Simulation summary

[r2SCAN] orthorhombic ZrCu7Al5 (Imm2, No. 44) (remark: metallic, and in good metals electrons carry most of the heat): bulk over shear modulus = 1.64, longitudinal sound speed = 6.35 km/s, transverse sound speed = 3.69 km/s, mean sound speed = 4.09 km/s, Debye temperature = 511 K, minimum lattice thermal conductivity = 1.3 W/(m K)
[r2SCAN] monoclinic Ti6VAl5 (P2/m, No. 10) (remark: metallic, and in good metals electrons carry most of the heat): bulk over shear modulus = 1.71, longitudinal sound speed = 7.10 km/s, transverse sound speed = 4.07 km/s, mean sound speed = 4.52 km/s, Debye temperature = 532 K, minimum lattice thermal conductivity = 1.3 W/(m K)
[r2SCAN] AgBi5Nb4O18 (Cm): bulk over shear modulus = 1.36, longitudinal sound speed = 4.12 km/s, transverse sound speed = 2.51 km/s, mean sound speed = 2.77 km/s, Debye temperature = 345 K, minimum lattice thermal conductivity = 0.89 W/(m K)
[r2SCAN] hexagonal ScIr2 (P6_3/mmc, No. 194) (remark: metallic, and in good metals electrons carry most of the heat): bulk over shear modulus = 2.83, longitudinal sound speed = 4.94 km/s, transverse sound speed = 2.42 km/s, mean sound speed = 2.72 km/s, Debye temperature = 318 K, minimum lattice thermal conductivity = 0.84 W/(m K)
[r2SCAN+rVV10] tetragonal La4SbTe3 (I4/mmm, No. 139) (remark: metallic, and in good metals electrons carry most of the heat): bulk over shear modulus = 2.05, longitudinal sound speed = 3.91 km/s, transverse sound speed = 2.13 km/s, mean sound speed = 2.37 km/s, Debye temperature = 218 K, minimum lattice thermal conductivity = 0.43 W/(m K)
[r2SCAN] monoclinic yttrium calcium oxoborate (Cm, No. 8): bulk over shear modulus = 2.43, longitudinal sound speed = 7.17 km/s, transverse sound speed = 3.70 km/s, mean sound speed = 4.14 km/s, Debye temperature = 533 K, minimum lattice thermal conductivity = 1.5 W/(m K)
[r2SCAN] monoclinic BaAg2RuF8 (P2/m, No. 10): bulk over shear modulus = 3.17, longitudinal sound speed = 3.34 km/s, transverse sound speed = 1.57 km/s, mean sound speed = 1.77 km/s, Debye temperature = 210 K, minimum lattice thermal conductivity = 0.58 W/(m K)
[r2SCAN] cubic Mo4Fe2C (Fd-3m, No. 227) (remark: metallic, and in good metals electrons carry most of the heat): bulk over shear modulus = 2.14, longitudinal sound speed = 6.75 km/s, transverse sound speed = 3.62 km/s, mean sound speed = 4.04 km/s, Debye temperature = 512 K, minimum lattice thermal conductivity = 1.4 W/(m K)
[r2SCAN] tetragonal FePt5P (P4/mmm, No. 123) (remark: metallic, and in good metals electrons carry most of the heat): bulk over shear modulus = 2.99, longitudinal sound speed = 4.54 km/s, transverse sound speed = 2.19 km/s, mean sound speed = 2.46 km/s, Debye temperature = 297 K, minimum lattice thermal conductivity = 0.82 W/(m K)
[r2SCAN] tetragonal Sr2Rh3PtGe4 (P-4m2, No. 115) (remark: metallic, and in good metals electrons carry most of the heat): bulk over shear modulus = 4.24, longitudinal sound speed = 4.18 km/s, transverse sound speed = 1.77 km/s, mean sound speed = 2.00 km/s, Debye temperature = 224 K, minimum lattice thermal conductivity = 0.61 W/(m K)
[r2SCAN] SrRh2Ir3 (P6/mmm) (remark: metallic, and in good metals electrons carry most of the heat): bulk over shear modulus = 2.36, longitudinal sound speed = 4.80 km/s, transverse sound speed = 2.50 km/s, mean sound speed = 2.80 km/s, Debye temperature = 320 K, minimum lattice thermal conductivity = 0.81 W/(m K)
[r2SCAN] trigonal Sr3Al2HfO8 (P-3m1, No. 164): bulk over shear modulus = 1.82, longitudinal sound speed = 6.13 km/s, transverse sound speed = 3.45 km/s, mean sound speed = 3.84 km/s, Debye temperature = 476 K, minimum lattice thermal conductivity = 1.3 W/(m K)
[r2SCAN+rVV10] cubic Ca4P2Te (Fd-3m, No. 227): bulk over shear modulus = 4.31, longitudinal sound speed = 4.51 km/s, transverse sound speed = 1.90 km/s, mean sound speed = 2.14 km/s, Debye temperature = 199 K, minimum lattice thermal conductivity = 0.45 W/(m K)
[r2SCAN] rhombohedral CaNi2Ga (R-3m, No. 166): bulk over shear modulus = 1.99, longitudinal sound speed = 5.27 km/s, transverse sound speed = 2.89 km/s, mean sound speed = 3.22 km/s, Debye temperature = 386 K, minimum lattice thermal conductivity = 1.0 W/(m K)
[r2SCAN] tetragonal BaRuInGa2 (P4/mmm, No. 123) (remark: metallic, and in good metals electrons carry most of the heat): bulk over shear modulus = 1.85, longitudinal sound speed = 4.40 km/s, transverse sound speed = 2.46 km/s, mean sound speed = 2.74 km/s, Debye temperature = 282 K, minimum lattice thermal conductivity = 0.62 W/(m K)
[r2SCAN+rVV10] C11H9N5S (P-1): bulk over shear modulus = 2.11, longitudinal sound speed = 4.06 km/s, transverse sound speed = 2.19 km/s, mean sound speed = 2.44 km/s, Debye temperature = 331 K, minimum lattice thermal conductivity = 0.97 W/(m K)
[r2SCAN] monoclinic Ti3Fe5P4 (Pm, No. 6) (remark: metallic, and in good metals electrons carry most of the heat): bulk over shear modulus = 1.59, longitudinal sound speed = 7.12 km/s, transverse sound speed = 4.16 km/s, mean sound speed = 4.62 km/s, Debye temperature = 597 K, minimum lattice thermal conductivity = 1.6 W/(m K)
[r2SCAN] monoclinic Pd4Pt2In (C2/m, No. 12) (remark: metallic, and in good metals electrons carry most of the heat): bulk over shear modulus = 3.38, longitudinal sound speed = 4.37 km/s, transverse sound speed = 2.01 km/s, mean sound speed = 2.27 km/s, Debye temperature = 270 K, minimum lattice thermal conductivity = 0.75 W/(m K)
[r2SCAN] hexagonal NaC3O3N3H3Cl (P6_3/mmc, No. 194): bulk over shear modulus = 3.04, longitudinal sound speed = 4.98 km/s, transverse sound speed = 2.38 km/s, mean sound speed = 2.68 km/s, Debye temperature = 352 K, minimum lattice thermal conductivity = 1.1 W/(m K)
[r2SCAN+rVV10] orthorhombic Ag2GaSnTe4 (Fmm2, No. 42) (remark: metallic, and in good metals electrons carry most of the heat): bulk over shear modulus = 3.68, longitudinal sound speed = 3.06 km/s, transverse sound speed = 1.37 km/s, mean sound speed = 1.54 km/s, Debye temperature = 144 K, minimum lattice thermal conductivity = 0.32 W/(m K)
[r2SCAN+rVV10] triclinic C10H12O4 (P-1, No. 2): bulk over shear modulus = 2.03, longitudinal sound speed = 4.10 km/s, transverse sound speed = 2.23 km/s, mean sound speed = 2.49 km/s, Debye temperature = 359 K, minimum lattice thermal conductivity = 1.1 W/(m K)
[r2SCAN+rVV10] MgZnTe2 (Cm): bulk over shear modulus = 2.60, longitudinal sound speed = 3.79 km/s, transverse sound speed = 1.91 km/s, mean sound speed = 2.14 km/s, Debye temperature = 204 K, minimum lattice thermal conductivity = 0.43 W/(m K)
[r2SCAN] tetragonal SrCaCu2O4 (I4/mmm, No. 139): bulk over shear modulus = 1.72, longitudinal sound speed = 6.57 km/s, transverse sound speed = 3.76 km/s, mean sound speed = 4.18 km/s, Debye temperature = 537 K, minimum lattice thermal conductivity = 1.5 W/(m K)
[r2SCAN] monoclinic VNi4P16 (C2/c, No. 15) (remark: metallic, and in good metals electrons carry most of the heat): bulk over shear modulus = 1.38, longitudinal sound speed = 7.68 km/s, transverse sound speed = 4.67 km/s, mean sound speed = 5.15 km/s, Debye temperature = 633 K, minimum lattice thermal conductivity = 1.6 W/(m K)
[r2SCAN] tetragonal AZTS (I-4, No. 82): bulk over shear modulus = 3.62, longitudinal sound speed = 4.20 km/s, transverse sound speed = 1.89 km/s, mean sound speed = 2.13 km/s, Debye temperature = 223 K, minimum lattice thermal conductivity = 0.55 W/(m K)
[r2SCAN] tetragonal CuInTeO6 (P4_2nm, No. 102): bulk over shear modulus = 2.20, longitudinal sound speed = 6.66 km/s, transverse sound speed = 3.54 km/s, mean sound speed = 3.96 km/s, Debye temperature = 525 K, minimum lattice thermal conductivity = 1.5 W/(m K)
[r2SCAN] Mg5NiZn4 (P4/mmm) (remark: metallic, and in good metals electrons carry most of the heat): bulk over shear modulus = 2.23, longitudinal sound speed = 4.81 km/s, transverse sound speed = 2.55 km/s, mean sound speed = 2.85 km/s, Debye temperature = 333 K, minimum lattice thermal conductivity = 0.85 W/(m K)
[r2SCAN] Y5Ni2 (C2/c) (remark: metallic, and in good metals electrons carry most of the heat): bulk over shear modulus = 3.07, longitudinal sound speed = 3.89 km/s, transverse sound speed = 1.86 km/s, mean sound speed = 2.09 km/s, Debye temperature = 211 K, minimum lattice thermal conductivity = 0.49 W/(m K)
[r2SCAN] rhombohedral Ba9Y2Si6O24 (R-3, No. 148): bulk over shear modulus = 1.68, longitudinal sound speed = 5.34 km/s, transverse sound speed = 3.08 km/s, mean sound speed = 3.41 km/s, Debye temperature = 405 K, minimum lattice thermal conductivity = 1.0 W/(m K)
[r2SCAN+rVV10] tetragonal Ag2CuGeTe4 (I-4, No. 82) (remark: metallic, and in good metals electrons carry most of the heat): bulk over shear modulus = 4.32, longitudinal sound speed = 3.34 km/s, transverse sound speed = 1.40 km/s, mean sound speed = 1.59 km/s, Debye temperature = 154 K, minimum lattice thermal conductivity = 0.36 W/(m K)
[r2SCAN] DyNiSi2 (Cmcm) (remark: metallic, and in good metals electrons carry most of the heat): bulk over shear modulus = 1.82, longitudinal sound speed = 5.68 km/s, transverse sound speed = 3.20 km/s, mean sound speed = 3.56 km/s, Debye temperature = 420 K, minimum lattice thermal conductivity = 1.1 W/(m K)
[r2SCAN] cubic In3GaP4 (P-43m, No. 215): bulk over shear modulus = 1.88, longitudinal sound speed = 5.18 km/s, transverse sound speed = 2.89 km/s, mean sound speed = 3.22 km/s, Debye temperature = 331 K, minimum lattice thermal conductivity = 0.73 W/(m K)